SiO2/Si(111) interface, Si atom (bonded to 4 Si at 2.34 to 2.35 Å; 2.6 Å from the defect's centre; 1.3 Å into the Si from the interface) at interstitial H (charge -1; 3.0 Å into the Si from the interface) in a stack by PBEsol ΔSCF on HSE06 geometries (remark: atoms' shifts narrowly missed their lab check; one small model of the interface; the frozen core made Si's shifts 12% too large in test molecules) => Si 2p CLS vs. the same atom with the defect absent -0.51 eV, initial-state term of ΔE_B(Si 2p) relative to the same atom in the defect-free model -0.47 eV, core-hole screening contribution to the Si 2p shift with respect to the same atom in the absence of the defect -0.04 eV
amorphous In-Ga-Zn-O (In:Ga:Zn = 1:3:2), In atom (neighbours O at 2.06, 2.07, 2.14, 2.16 and 2.34 Å; nearest metal In at 3.34 Å; 3.65 Å from the defect) at an O vacancy holding one H (charge 0; as H on metal; the missing O was bonded to 2 Ga and 1 Zn; nearest metals Ga at 1.7 Å, Zn at 1.9 Å, Ga at 1.9 Å, Ga at 2.9 Å and Zn at 3.5 Å) by r2SCAN (remark: not checked against measurements; a learned potential made the glass; this method's Ga and In couplings were 30 to 70% too small in two measured radicals; the isotropic part lacks core polarization; this form is never the stable one in HSE06) => ¹¹⁵In isotropic hyperfine coupling constant 50.8 MHz, ¹¹⁵In hyperfine interaction along the principal axis of weakest coupling 49.5 MHz, intermediate-magnitude principal value of the ¹¹⁵In hyperfine tensor 49.9 MHz, ¹¹⁵In hyperfine interaction along the principal axis of strongest coupling 53.0 MHz